Computed values

At the HSE06 level, substitutional Zn on the Al site in corundum (alumina) (charge +1, spin 1, about C3 symmetry, nucleus: O with 4 Al at 1.86 to 1.99 Å, 3.81 Å from the atom with the most spin, mean of 3 alike) shows a p contribution to the site's PAW-sphere spin magnetisation of 0.018 electrons.

At the r2SCAN level, an O atom (bonded to 1 In and 3 Zn; to 1 In and 4 Zn without the defect; 2.86 Å from the defect) at an O vacancy (charge 0; the missing O was bonded to 2 In, 1 Ga and 1 Zn; nearest metals In at 1.5 Å, In at 1.7 Å, Ga at 2.3 Å, Zn at 2.9 Å and Ga at 3.4 Å) in amorphous 3:1:2 indium-gallium-zinc oxide (remark: not checked against measurements; a learned potential made the glass; includes a lasting rearrangement of the glass; with the core hole its sign may differ) shows an initial-state oxygen 1s core-electron binding energy minus its mean value in the film without defects of -0.18 eV and a change in the atom's initial-state O 1s binding energy on introducing the defect of -0.11 eV.

At the r²SCAN with semicore states level, a Ga atom (bonded to 4 O at 1.82 to 1.91 Å) in amorphous InGaZnO4 (cooled at 270 K/ps) (defect-free, quenched sample 6) (remark: such values missed their lab check; a learned potential made the glass) shows a nuclear quadrupole coupling constant C_Q of ⁷¹Ga of -27.1 MHz.

According to HSE06, Pt5AgSi [P4/mmm] (remark: not checked against measurements) has a combined area of the spin-up and spin-down Fermi surfaces of 34.8 Å⁻², a mean Fermi velocity vF of 7.66 ×10⁵ m/s and a N(EF) of 0.540 states/(eV atom).

According to scalar-relativistic PBE0, the Al–Cr pair (neutral atoms, isolated) (vs. Ecm, classical scattering on the repulsive part of V(r), lowest state found) (remark: not checked against measurements) has a diffusion cross section at 100 eV of 3.04 Å², a diffusion cross section at 300 eV of 1.74 Å², a diffusion cross section at 1000 eV of 0.781 Å² and a diffusion cross section at 3000 eV of 0.353 Å².

At the ωB97M-V//r²SCAN+rVV10 level, the reaction Hf* + 4 F* + PMe3(g) → Hf vacancy + HfF4(PMe3)(g) at a top Hf atom (originally bonded to 6 F) on HfF4 (100) (1.52 nm² supercell) (remark: not checked against measurements) shows an energy of the overall reaction per atom removed of 2.75 eV.

According to RPBE//rev-vdW-DF2, Ti(NH)I2* → TiI2* + NH* on N/Ti-terminated TiN(100) (remark: the saddle has no imaginary mode on a rigid slab) has an activation energy from the adsorbed reactant of 2.41 eV.

According to optB88-vdW//rev-vdW-DF2, the reaction MoO2Br2(g) + 3/2 Si2H6(g) → Mo(s) + SiBr2(g) + 2 SiO(g) + 9/2 H2(g) (remark: this method missed its lab check, putting depositions too far uphill) has a reaction energy from total electronic energies of 2.96 eV, a reaction free energy at 200 °C with each gas at 1 bar of -0.24 eV, a reaction free energy at 300 °C with each gas at 1 bar of -0.85 eV and a reaction free energy at 400 °C with each gas at 1 bar of -1.46 eV.

At the rev-vdW-DF2 level, Ti_2 cluster on Si(100)-(2×1) with H on both dimer atoms, one apiece (most stable isomer identified, with any surface reaction) (remark: the same calculation in r2SCAN+rVV10 missed its lab check; an atom lies within the surface; includes the cost of raising sunken adatoms to the surface; it reacts with the surface, and a lower structure may well be missing) shows an Eb = [n E_adatom/slab − E_cluster/slab − (n − 1) E_slab]/n of 0.75 eV.

At the RPBE//rev-vdW-DF2 level, CH2C(CH2)NH2* → CH2C(CH2)NH* + H* on the Si-terminated CoSi2(111) surface shows an activation energy from the adsorbed reactant of 0.99 eV.

According to DD-PBE0 on HSE06 geometries, the complex formed by Si on the C site and an interstitial H atom in 4H-silicon carbide (4H polytype, charge 0, spin 1/2, on the hexagonal site of C, about Cs symmetry, nucleus: Si with 4 C at 1.87 to 1.89 Å, 6.48 Å from the atom with the most spin) (remark: this charge is never the stable one) has a site spin magnetisation (Voronoi-cell integration) of 0.013 electrons.

At the r2SCAN level, GaAs [F-43m] (in tension along [210], other stresses relaxed) shows a volume change at 1% tensile strain of 0.5 %, a volume change at 2.5% tensile strain of 1.2 %, a volume change at 5% tensile strain of 2.5 %, a volume change at 7.5% tensile strain of 3.8 %, a volume change at 10% tensile strain of 5.1 % and a volume change at 12.5% tensile strain of 6.3 %.